Calculated properties

Q: What does hybrid DFT (HSE06) give for Au on Zn's site in wurtzite ZnO in P63mc (in its lowest form at each charge) (remark: not checked against measurements)?
A: The ε(+1/0) − E_VBM at ΔV/V = -1.5% (hydrostatic) is 0.980 eV, the ε(+1/0) − E_VBM at ΔV/V = +1.5% (hydrostatic) is 1.116 eV, the thermodynamic transition level ε(+1/0) relative to the valence band maximum under +2% biaxial strain in the (001) plane is 1.262 eV, the defect level E(+1/0) − Ev in the most stable orientation, uniaxially stressed along [100] to -1% strain is 1.007 eV and the defect level E(+1/0) − Ev in the most stable orientation, uniaxially stressed along [100] to +1% strain is 1.077 eV.

Task: estimate the hybrid DFT (HSE06) result for Y on Al's site next to Zn on Al's site in wurtzite AlN in P63mc (in its lowest form at each charge) (remark: its two charges lie on unlike sites or axes; not checked against measurements).
Answer: ε(0/-1) − E_VBM at ΔV/V = -1.5% (hydrostatic) 1.075 eV, ε(0/-1) − E_VBM at ΔV/V = +1.5% (hydrostatic) 1.038 eV, thermodynamic transition level ε(0/-1) relative to the valence band maximum under -2% biaxial strain in the (001) plane 1.197 eV, thermodynamic transition level ε(0/-1) relative to the valence band maximum under +2% biaxial strain in the (001) plane 0.934 eV, defect level E(0/-1) − Ev in the most stable orientation, uniaxially stressed along [100] to -1% strain 1.087 eV and defect level E(0/-1) − Ev in the most stable orientation, uniaxially stressed along [100] to +1% strain 1.033 eV

Task: estimate the hybrid DFT (HSE06) result for C on N's site next to C on N's site in β-Si3N4 in P63/m (in its lowest form at each charge) (remark: the pair may not be bound; its two charges lie on unlike sites or axes; not checked against measurements).
Answer: ε(0/-2) − E_VBM at ΔV/V = -1.5% (hydrostatic) 3.437 eV, ε(0/-2) − E_VBM at ΔV/V = +1.5% (hydrostatic) 3.350 eV, thermodynamic transition level ε(0/-2) relative to the valence band maximum under -2% biaxial strain in the (001) plane 3.221 eV, thermodynamic transition level ε(0/-2) relative to the valence band maximum under +2% biaxial strain in the (001) plane 3.581 eV, defect level E(0/-2) − Ev in the most stable orientation, uniaxially stressed along [100] to -1% strain 3.308 eV and defect level E(0/-2) − Ev in the most stable orientation, uniaxially stressed along [100] to +1% strain 3.387 eV

Task: estimate the hybrid DFT (HSE06) result for a S substitutional paired with an O interstitial in elemental silicon-I (most favourable atomic arrangement for each defect charge).
Answer: ε(+2/+1) − E_VBM at ΔV/V = -1.5% (hydrostatic) 0.492 eV, ε(+2/+1) − E_VBM at ΔV/V = +1.5% (hydrostatic) 0.453 eV, defect level (+2/+1) above Ev with +2% biaxial strain in the (001) plane, in the energetically preferred orientation 0.237 eV, defect level E(+2/+1) − Ev in the most stable orientation, uniaxially stressed along [110] to -1% strain 0.371 eV and defect level E(+2/+1) − Ev in the most stable orientation, uniaxially stressed along [110] to +1% strain 0.375 eV

Task: estimate the hybrid DFT (HSE06) result for C on Si's site next to Cl on C's site in 4H-SiC in P63mc (in its lowest form at each charge) (remark: its two charges lie on unlike sites or axes; not checked against measurements).
Answer: ε(+2/+1) − E_VBM at ΔV/V = -1.5% (hydrostatic) 1.944 eV, ε(+2/+1) − E_VBM at ΔV/V = +1.5% (hydrostatic) 1.973 eV, thermodynamic transition level ε(+2/+1) relative to the valence band maximum under -2% biaxial strain in the (001) plane 1.840 eV, thermodynamic transition level ε(+2/+1) relative to the valence band maximum under +2% biaxial strain in the (001) plane 1.884 eV, defect level E(+2/+1) − Ev in the most stable orientation, uniaxially stressed along [100] to -1% strain 1.882 eV and defect level E(+2/+1) − Ev in the most stable orientation, uniaxially stressed along [100] to +1% strain 1.925 eV

Task: estimate the hybrid DFT (HSE06) result for a zinc divacancy in cubic zinc telluride (most favourable atomic arrangement for each defect charge) (remark: the pair may not be bound; not checked against measurements).
Answer: ε(-2/-3) − E_VBM at ΔV/V = -1.5% (hydrostatic) 1.156 eV, ε(-2/-3) − E_VBM at ΔV/V = +1.5% (hydrostatic) 1.238 eV, defect level (-2/-3) above Ev with -2% biaxial strain in the (001) plane, in the energetically preferred orientation 1.162 eV, defect level (-2/-3) above Ev with +2% biaxial strain in the (001) plane, in the energetically preferred orientation 1.187 eV, defect level E(-2/-3) − Ev in the most stable orientation, uniaxially stressed along [110] to -1% strain 1.167 eV and defect level E(-2/-3) − Ev in the most stable orientation, uniaxially stressed along [110] to +1% strain 1.194 eV

Q: What does hybrid DFT (HSE06) give for Sr on La's site next to interstitial H in rhombohedral LaAlO3 in R-3c (in its lowest form at each charge) (remark: rough, as the host's stress is far from linear; the pair may not be bound; depends on the cell's size; not checked against measurements)?
A: The ε(0/-2) − E_VBM at ΔV/V = -1.5% (hydrostatic) is 4.523 eV and the ε(0/-2) − E_VBM at ΔV/V = +1.5% (hydrostatic) is 4.450 eV.

Q: What does hybrid DFT (HSE06) give for Si-site Al paired with a missing N atom in orthorhombic Si2N2O (disilicon dinitride oxide) in Cmc21, #36 (most favourable atomic arrangement for each defect charge) (remark: the pair may not be bound; the supercell may bias an open shell's anisotropy; its two charges lie on unlike sites or axes; not checked against measurements)?
A: The ε(-1/-2) − E_VBM at ΔV/V = -1.5% (hydrostatic) is 4.775 eV, the ε(-1/-2) − E_VBM at ΔV/V = +1.5% (hydrostatic) is 4.636 eV, the thermodynamic transition level ε(-1/-2) relative to the valence band maximum under -2% biaxial strain in the (001) plane is 5.316 eV, the thermodynamic transition level ε(-1/-2) relative to the valence band maximum under +2% biaxial strain in the (001) plane is 4.217 eV, the ε(-1/-2) − E_VBM under [100] uniaxial stress at -1% strain is 4.771 eV and the ε(-1/-2) − E_VBM under [100] uniaxial stress at +1% strain is 4.638 eV.

Q: What does hybrid DFT (HSE06) give for Mo on C's site in C in Fd-3m (in its lowest form at each charge)?
A: The ε(0/-1) − E_VBM at ΔV/V = -1.5% (hydrostatic) is 4.044 eV, the ε(0/-1) − E_VBM at ΔV/V = +1.5% (hydrostatic) is 4.027 eV, the defect level (0/-1) above Ev with -2% biaxial strain in the (001) plane, in the energetically preferred orientation is 3.789 eV, the defect level (0/-1) above Ev with +2% biaxial strain in the (001) plane, in the energetically preferred orientation is 3.678 eV, the defect level E(0/-1) − Ev in the most stable orientation, uniaxially stressed along [110] to -1% strain is 3.960 eV and the defect level E(0/-1) − Ev in the most stable orientation, uniaxially stressed along [110] to +1% strain is 3.953 eV.

Q: What does hybrid DFT (HSE06) give for F on O's site next to Mg on Si's site in α-quartz SiO2 in P3221 (in its lowest form at each charge) (remark: the supercell may bias an open shell's anisotropy; its two charges lie on unlike sites or axes; not checked against measurements)?
A: The ε(0/-1) − E_VBM at ΔV/V = -1.5% (hydrostatic) is 1.932 eV, the ε(0/-1) − E_VBM at ΔV/V = +1.5% (hydrostatic) is 1.921 eV, the thermodynamic transition level ε(0/-1) relative to the valence band maximum under -2% biaxial strain in the (001) plane is 2.013 eV, the defect level E(0/-1) − Ev in the most stable orientation, uniaxially stressed along [100] to -1% strain is 1.927 eV and the defect level E(0/-1) − Ev in the most stable orientation, uniaxially stressed along [100] to +1% strain is 1.898 eV.

Q: What does hybrid DFT (HSE06) give for Zn-site In paired with a missing Se atom in cubic zinc monoselenide (most favourable atomic arrangement for each defect charge) (remark: not checked against measurements)?
A: The ε(+1/-1) − E_VBM at ΔV/V = -1.5% (hydrostatic) is 2.045 eV, the ε(+1/-1) − E_VBM at ΔV/V = +1.5% (hydrostatic) is 2.170 eV, the defect level (+1/-1) above Ev with +2% biaxial strain in the (001) plane, in the energetically preferred orientation is 2.041 eV and the defect level E(+1/-1) − Ev in the most stable orientation, uniaxially stressed along [110] to +1% strain is 2.086 eV.

Task: estimate the hybrid DFT (HSE06) result for Hf-site La paired with a Cu interstitial in monoclinic hafnium(IV) oxide (most favourable atomic arrangement for each defect charge) (remark: the supercell may bias an open shell's anisotropy; not checked against measurements).
Answer: ε(+1/0) − E_VBM at ΔV/V = -1.5% (hydrostatic) 2.618 eV, ε(+1/0) − E_VBM at ΔV/V = +1.5% (hydrostatic) 2.700 eV, thermodynamic transition level ε(+1/0) relative to the valence band maximum under -2% biaxial strain in the (001) plane 2.639 eV, thermodynamic transition level ε(+1/0) relative to the valence band maximum under +2% biaxial strain in the (001) plane 2.662 eV, ε(+1/0) − E_VBM under [100] uniaxial stress at -1% strain 2.629 eV and ε(+1/0) − E_VBM under [100] uniaxial stress at +1% strain 2.703 eV

Task: estimate the hybrid DFT (HSE06) result for O-site N paired with a Si antisite on the Hf site in tetragonal HfSiO4 (hafnium(IV) silicate) in I41/amd, #141 (most favourable atomic arrangement for each defect charge) (remark: the supercell may bias an open shell's anisotropy; not checked against measurements).
Answer: ε(+1/0) − E_VBM at ΔV/V = -1.5% (hydrostatic) 2.456 eV, thermodynamic transition level ε(+1/0) relative to the valence band maximum under -2% biaxial strain in the (001) plane 2.349 eV and defect level E(+1/0) − Ev in the most stable orientation, uniaxially stressed along [100] to -1% strain 2.432 eV

Q: What does hybrid DFT (HSE06) give for Mg-site Na paired with Mg-site Na in cubic MgO (magnesium monoxide) in Fm-3m, #225 (most favourable atomic arrangement for each defect charge) (remark: the supercell may bias an open shell's anisotropy; not checked against measurements)?
A: The ε(0/-1) − E_VBM at ΔV/V = -1.5% (hydrostatic) is 0.544 eV, the ε(0/-1) − E_VBM at ΔV/V = +1.5% (hydrostatic) is 0.551 eV, the defect level (0/-1) above Ev with -2% biaxial strain in the (001) plane, in the energetically preferred orientation is 0.501 eV, the defect level (0/-1) above Ev with +2% biaxial strain in the (001) plane, in the energetically preferred orientation is 0.532 eV, the defect level E(0/-1) − Ev in the most stable orientation, uniaxially stressed along [110] to -1% strain is 0.547 eV and the defect level E(0/-1) − Ev in the most stable orientation, uniaxially stressed along [110] to +1% strain is 0.528 eV.

Task: estimate the hybrid DFT (HSE06) result for Ga-site Mn paired with interstitial N in wurtzite gallium mononitride (most favourable atomic arrangement for each defect charge) (remark: not checked against measurements).
Answer: ε(+1/0) − E_VBM at ΔV/V = -1.5% (hydrostatic) 1.038 eV, ε(+1/0) − E_VBM at ΔV/V = +1.5% (hydrostatic) 0.984 eV, thermodynamic transition level ε(+1/0) relative to the valence band maximum under -2% biaxial strain in the (001) plane 0.956 eV, thermodynamic transition level ε(+1/0) relative to the valence band maximum under +2% biaxial strain in the (001) plane 0.928 eV, defect level E(+1/0) − Ev in the most stable orientation, uniaxially stressed along [100] to -1% strain 0.924 eV and defect level E(+1/0) − Ev in the most stable orientation, uniaxially stressed along [100] to +1% strain 0.984 eV

Task: estimate the hybrid DFT (HSE06) result for Sn on Ga's site next to a vacancy of Ga in zinc-blende GaAs in F-43m (in its lowest form at each charge).
Answer: ε(0/-1) − E_VBM at ΔV/V = -1.5% (hydrostatic) 0.271 eV, ε(0/-1) − E_VBM at ΔV/V = +1.5% (hydrostatic) 0.306 eV, defect level (0/-1) above Ev with +2% biaxial strain in the (001) plane, in the energetically preferred orientation 0.208 eV, defect level E(0/-1) − Ev in the most stable orientation, uniaxially stressed along [110] to -1% strain 0.220 eV and defect level E(0/-1) − Ev in the most stable orientation, uniaxially stressed along [110] to +1% strain 0.269 eV